DFT results

## ordered Si0.125Ge0.875 in Cm, (010)-plane biaxial strain: -2%
r2SCAN results
longest center-to-vertex distance in the Ge coordination polyhedron: 2.432 Å
(010) out-of-plane strain: 0.905 %

## CaPbTi2O6 in I-42m
PBEsol results
calculated band gap: 1.9 eV

## AuPdIn8 in C222
PBEsol results
calculated band gap: 0.0 eV

## ordered MnTe0.5Se0.5 in P3m1, ferromagnetic configuration
optB88-vdW results
total magnetic moment per atom: 2.5 Bohr magnetons per atom

## HfWN2 in P-6m2, -2.4% biaxial strain in the (0001) plane
PW91 results
mean density of states in a window of roughly ±0.2 eV centred on EF: 0.197 states/eV per atom
average Fermi velocity: 3.134 10⁵ m/s

## WMo2Si6 in C222, uniaxial strain ε = -0.8% along [001]
PBE0 results
calculated minimum vertical band gap: 1.721 eV

## ordered WGe0.5Si1.5 in Imma, pressure: 1.5 GPa
PET-OMat-S (machine-learned potential) results
volume: 14 A^3/atom

## Zr2TiVSi4 in Pmm2, at 3 GPa
PBEsol results
mean density of states in a window of roughly ±0.2 eV centred on EF: 0.510 states/eV per atom